Simulation summary

With transition-state theory on r²SCAN+rVV10, we obtain for methoxo(methyl)bis(methylcyclopentadienyl)hafnium adsorbed on bare TiN(100) (1.16 nm² cell, gas at 10 Pa) (remark: not checked against measurements) a log10 of the equilibrium fractional coverage by the intact molecule at 250 °C, ignoring reactions of -3.7. Calculations on methoxo(methyl)bis(methylcyclopentadienyl)hafnium adsorbed on a full inhibitor layer of ethanol (bound by EtOH → C2H5O* + ½ H2; 5.7 per nm²) on pristine Ru(0001) (1.57 nm² periodic slab, gas held at 10 Pa) with transition-state theory on r²SCAN+rVV10 (remark: not checked against measurements; with estimated vibrations) yield a log10 of the equilibrium fractional coverage by the intact molecule at 250 °C, ignoring reactions of -10.0. With transition-state theory on r²SCAN+rVV10, we obtain for (cyclopentadienyl)trimethoxohafnium adsorbed on a full inhibitor layer of (dimethylamino)trimethylsilane (bound by SiMe3(NMe2) + H* → SiC3H9* + C2H7N; 2.8 per nm²) on amorphous SiO2 with 4.1×10¹⁴ OH/cm² (1.45 nm² periodic slab, gas held at 10 Pa) (remark: not checked against measurements; one patch of a glass that a learned potential made; the slab has a lower form; with estimated vibrations) a log10 of the equilibrium fractional coverage by the intact molecule at 250 °C, ignoring reactions of -8.2. With transition-state theory on rev-vdW-DF2//r²SCAN+rVV10, we obtain for tetrakis(tert-butoxo)hafnium adsorbed on a full inhibitor layer of butylphosphonic acid (bound by BuPO3H2 → PC4H10O3* + ½ H2; 5.4 per nm²), less one molecule per cell, on pristine Cu(111) (1.48 nm² periodic slab, gas held at 10 Pa) (remark: not checked against measurements; the reference layer relaxed to a lower form; with estimated vibrations) a log10 of the equilibrium fractional coverage by the intact molecule at 250 °C, ignoring reactions of -11.5. Calculations on N,N-dimethylaniline adsorbed on a-Si3N4 with 4.3 NH2/nm² and 4.3 NH/nm² (1.16 nm² periodic slab, gas held at 10 Pa) with transition-state theory on rev-vdW-DF2//r²SCAN+rVV10 (remark: not checked against measurements; one patch of a glass that a learned potential made; the reference surface relaxed to a lower form; the slab has a lower form) yield a log10 of the equilibrium fractional coverage by the intact molecule at 250 °C, ignoring reactions of -7.4. Calculations on MoCl5 adsorbed on a full inhibitor layer of C6H6 (bound by C6H6 → C6H5* + ½ H2; 2.6 per nm²) on pristine Mo(110) (1.54 nm² periodic slab, gas held at 10 Pa) with transition-state theory on r²SCAN+rVV10 (remark: not checked against measurements; the adsorbed precursor is ionized, so this holds only at about one per cell; with estimated vibrations) yield a log10 of the equilibrium fractional coverage by the intact molecule at 400 °C, ignoring reactions of -0.1. With transition-state theory on rev-vdW-DF2//r²SCAN+rVV10, we obtain for HfI4 adsorbed on a full inhibitor layer of ethanol (bound by EtOH + OH* → C2H5O* + H2O; 5.9 per nm²), less one molecule per cell, on amorphous HfO2 with 6.7×10¹⁴ OH/cm² (1.19 nm² periodic slab, gas held at 10 Pa) (remark: not checked against measurements; one patch of a glass that a learned potential made; with estimated vibrations) a log10 of the equilibrium fractional coverage by the intact molecule at 250 °C, ignoring reactions of -8.4. With transition-state theory on optB88-vdW//r²SCAN+rVV10, we obtain for trimethylaluminium adsorbed on a full inhibitor layer of bis(dimethylamino)dimethylsilane (bound by SiMe2(NMe2)2 + H* → SiC4H12N* + C2H7N; 1.8 per nm²), less one molecule per cell, on amorphous Al2O3 with 7.2×10¹⁴ OH/cm² (1.11 nm² periodic slab, gas held at 10 Pa) (remark: not checked against measurements; one patch of a glass that a learned potential made; the slab has a lower form; with estimated vibrations) a log10 of the equilibrium fractional coverage by the intact molecule at 250 °C, ignoring reactions of 0.0.